{"formula": "AlBAs2", "sg": "#160", "xc": "DFT-PBE", "theoretical electronic band gap [eV]": 0.39}
{"formula": "LaCuGa3", "sg": "#107", "xc": "DFT-r2SCAN", "near-Fermi-level density of states (DOS, window half-width ≈ 0.4 eV) [states/eV per atom]": 0.297}
{"formula": "Co2Ag", "sg": "#139", "xc": "DFT-PBEsol", "magnetic moment per atom [μB/atom]": 1.08}
{"formula": "Sc2AlGaSiO8", "sg": "#8", "xc": "DFT-r2SCAN", "remark": "doubtful: it includes the strain energy of another functional's geometry", "mixing energy relative to Sc2Ga2SiO8 and Sc2Al2SiO8 in the C2/m structure [meV per atom]": 2.810}
{"formula": "AgCuAl2", "sg": "#187", "xc": "EAM (force field)", "remark": "doubtful: it relaxed to a cell whose proportions differ from the given one's by over 8%", "compression modulus [GPa]": 103}
{"formula": "HfW2TiO8", "sg": "P2/m", "xc": "DFT-PBEsol", "theoretical electronic band gap [eV]": 0.00}
{"formula": "TiGeSi", "sg": "#15", "case": "(001) facet, 10.8 Å slab", "xc": "DFT-PBEsol", "average nearest-neighbor distance [Å]": 2.548, "slab thickness between the outermost nuclei [Å]": 9.001, "minimum nearest-neighbour distance [Å]": 2.471}
{"formula": "wurtzite ZnS", "sg": "#186", "case": "(10-10) facet, 9.8 Å slab", "experiment": "ZnS (zincblende, F-43m): electron affinity = 3.9 eV", "xc": "HSE06@PBE", "electron affinity (EA) [eV]": 3.27}
{"formula": "WIrO4", "sg": "#65", "case": "(010) facet, 13.3 Å slab", "xc": "DFT (LDA)", "average nearest-neighbor distance [Å]": 1.947, "slab thickness between the outermost nuclei [Å]": 12.43, "minimum nearest-neighbour distance [Å]": 1.900}
{"formula": "Be2Mg2ZnO5", "sg": "#44", "xc": "DFT-PBEsol", "conduction-band effective mass [m_e]": 0.39}
{"formula": "ScGe2SbTe5", "sg": "P3m1", "case": "neutral O interstitial, 36-atom cell, from the pure elements", "xc": "DFT-PBE", "remark": "doubtful: it includes the strain energy of another functional's geometry", "ΔEf [eV]": -1.67}
{"formula": "ordered In0.5Ga0.25Al0.25P", "sg": "#8", "case": "(010) facet, 4.0 Å slab", "xc": "DFT-PBEsol", "ionization potential [eV]": 5.74}
{"formula": "Ti", "sg": "#225", "xc": "DFT-PBE", "near-Fermi-level density of states (DOS, window half-width ≈ 0.2 eV) [states/eV per atom]": 1.648, "mean Fermi speed [10⁵ m/s]": 3.549}
{"formula": "LuS", "sg": "#194", "case": "(10-10) facet, 12.5 Å slab", "xc": "DFT-r2SCAN", "total density of states (TDOS) at EF [states/eV per atom]": 0.612}
{"formula": "Na4SeSO8", "sg": "F222", "case": "F substituting for O (4-fold site), 1 in 16", "xc": "r2SCAN+D3(BJ)-ATM", "remark": "doubtful: it includes the strain energy of another functional's geometry", "substitution energy E_sub [eV]": -0.30}
{"formula": "HfTaS3Se", "sg": "#156", "xc": "r2SCAN+rVV10", "near-Fermi-level density of states (DOS, window half-width ≈ 0.4 eV) [states/eV per atom]": 0.315}
{"formula": "ordered CuIn0.5Ga0.5S2", "sg": "#82", "case": "neutral indium on the copper site (In_Cu) (site 2 of 2), 32-atom cell, μi = μi(pure element)", "xc": "DFT-PBE", "ΔEf [eV]": 2.08}
{"formula": "Zn2Al3", "sg": "#71", "case": "(010) facet, 21.3 Å slab", "xc": "PBE+D3", "near-Fermi-level density of states (DOS, window half-width ≈ 0.2 eV) [states/eV per atom]": 0.353}
{"formula": "ordered Al0.5Ga0.5Sb", "sg": "#115", "xc": "PBE+D3(BJ)-ATM", "maximum phonon frequency at Γ (simulation cell) [cm⁻¹]": 327.0, "mixing energy relative to GaSb and AlSb in the F-43m structure [meV per atom]": 3.500}
{"formula": "alpha-GeSe", "sg": "Pnma", "experiment": "formation enthalpy = -0.26066 eV/atom (298.15 K)", "xc": "PET-OMAD-S (machine-learned potential)", "remark": "doubtful: it includes the strain energy of another functional's geometry", "E_form [eV atom⁻¹]": -0.23}
{"formula": "ordered Cd0.4Hg0.2Zn0.4Te", "sg": "#8", "xc": "DFT-r2SCAN", "E_form [eV atom⁻¹]": -0.48}
{"formula": "orthorhombic OsB2", "sg": "#59", "case": "(100) facet, 8.6 Å slab", "xc": "DFT-PBEsol", "workfunction [eV]": 5.16}
{"formula": "YCuAs2", "sg": "#129", "case": "(100) facet, 7.7 Å slab", "xc": "DFT-PBEsol", "near-Fermi-level density of states (DOS, window half-width ≈ 0.2 eV) [states/eV per atom]": 0.342}
{"formula": "In3Se2S", "sg": "Cm", "case": "sheet, 1 layer", "xc": "PBE+D3(BJ)", "remark": "doubtful", "harmonic average of the effective mass of holes over crystal directions [m_e]": 4.103}
{"formula": "ordered In0.5Ga0.5S", "sg": "#186", "case": "ultrathin sheet, 1 layer thick", "xc": "SevenNet-0+D3(BJ) (machine-learned potential)", "cleavage energy [J m⁻²]": 0.29}
{"formula": "chalcopyrite CdSnAs2", "sg": "#122", "experiment": "formation enthalpy = -60.7 kJ/mol", "xc": "PET-MAD-S 1.6+D3(BJ) (machine-learned potential)", "E_form [eV atom⁻¹]": -0.19}
{"formula": "KHg2", "sg": "#74", "case": "(100) facet, 10.2 Å slab", "xc": "DFT-r2SCAN", "average nearest-neighbor distance [Å]": 3.234, "slab thickness between the outermost nuclei [Å]": 7.962, "minimum nearest-neighbour distance [Å]": 3.066}
{"formula": "Ruddlesden-Popper Ba2PbO4", "sg": "I4/mmm", "case": "(001) surface, 20.1 Å film", "xc": "HSE06@PBE", "ionization potential [eV]": 4.91}
{"formula": "PtPdSi2", "sg": "Pmc21", "xc": "DFT-r2SCAN", "a-axis lattice constant [Å]": 3.533, "lattice parameter b [Å]": 6.045, "c [Å]": 5.601}
{"formula": "Cu", "case": "(111) facet, 16.8 Å slab", "experiment": "Cu (Fm-3m): mean surface energy = 1.72 J/m² (polycrystal)", "xc": "PBE+D3", "E_surf [J m⁻²]": 2.17}
{"formula": "Ni3Sn4", "sg": "#12", "case": "(001) facet, 5.1 Å slab", "xc": "DFT (LDA)", "workfunction [eV]": 4.59}
{"formula": "LuScTi2O7", "sg": "#5", "xc": "DFT-PBEsol", "compression modulus [GPa]": 136}